crystal; space group; case; expt.; functional; remark; electron effective mass [m_e]
NaIO2Br2; Cmcm; -; -; DFT-PBEsol; doubtful; 0.53
tin dioxide; P3_221, trigonal; -; SnO2 (P42/mnm): electron mass = 0.3 m_e (density-of-states); DFT-PBEsol; -; 0.31
AlLaCaO4; I4mm, tetragonal; -; -; DFT-PBE; -; 0.69
pyrochlore Bi2Sn2O7; Fd-3m; +4.5% biaxial strain in the (001) plane; -; DFT-PBEsol; -; 0.39
Ta2AgLaO7; I-4m2, tetragonal; -2% uniaxial strain along [110]; -; DFT-PBEsol; -; 0.51
Tl5Cl4I; P4/mmm; -; -; DFT (LDA); doubtful; 0.78
tetragonal lithium indium oxide; -; +3% biaxial strain in the (001) plane, other dimensions held; -; DFT-PBEsol; -; 0.29
AuK5O2I2; Pbam, orthorhombic; -; -; PBE+D3(BJ); -; 0.79
TaScSr2O6; P4/mmm, tetragonal; -; -; DFT-PBE; doubtful; 0.44
Al2NP; Cm, monoclinic; -; -; PBEsol+D3; doubtful: the gap is so narrow that the bands may be inverted; 0.24
ZnHgMgTe3; C222, orthorhombic; -; -; DFT-PBE; -; 0.08
ScInLi2O4; P-3m1, trigonal; -; -; DFT-PBE; -; 0.41
ZnPbSe2; R3m, rhombohedral; -; -; TASK; -; 0.50
RbMgBi; P4/nmm; -; -; DFT-PBEsol; -; 0.06
ordered ZnSi0.25Ge0.75N2; P1, triclinic; +2.4% uniaxial strain along [010], other dimensions held; -; DFT-PBE; -; 0.20
InGaS2; P-6m2; -; -; r2SCAN+D4; -; 0.19
palladium ditelluride; -; atomically thin sheet, +2% biaxial strain in its plane; -; DFT-r2SCAN; -; 0.53
PbBaCs2Cl6; P4/mmm, tetragonal; -; -; PBE+D3; -; 0.36
HgLiNaTe2; P-4m2, tetragonal; -; -; PBE+D3(BJ); -; 0.07
ordered Hf0.25Ti0.75O2; P2/m, monoclinic; -; -; PBEsol+U; doubtful; 0.89
ordered Ga2Se1.5Te1.5; -; atomically thin sheet, on the lattice of Sb4Se3Te3; -; DFT-PBE; doubtful: the gap is so narrow that the bands may be inverted; 0.16
matlockite-type SrFCl; P4/nmm, tetragonal; -; -; DFT-PBE; -; 0.39
pyrargyrite (silver thioantimonite); R3c, rhombohedral; at 2 GPa; -; DFT-PBE; -; 0.42
ordered W0.5Mo0.5Se1.75Te0.25; P3m1, trigonal; -4.5% biaxial strain in the (0001) plane; -; GLLB-SC; -; 0.40
PbScPBr2; P-6m2, hexagonal; -; -; GLLB-SC; doubtful; 1.97
H4AsF; P6_3mc, hexagonal; -; -; PBE+D4; -; 0.60
LaOH; Fddd, orthorhombic; at 6 GPa; -; DFT-PBE; -; 0.55
ordered Sb2Se1.5S1.5; Pmn2_1, orthorhombic; -1.6% biaxial strain in the (010) plane; -; DFT (LDA); doubtful: the k-points may have missed a band edge, or a crossing of bands; 0.38
titanium dioxide; P6_222, hexagonal; -; TiO2 (anatase, I41/amd): electron mass = 1 m_e (single crystal); DFT-PBEsol; -; 1.13
Sc3Si2N3O4; I-4m2, tetragonal; -; -; DFT-PBEsol; -; 0.67
SbSBr; Pnma; -; -; r2SCAN+rVV10; -; 0.41
ordered LiTa0.5Nb0.5O3; R-3, rhombohedral; at 6 GPa; -; DFT-PBE; -; 0.64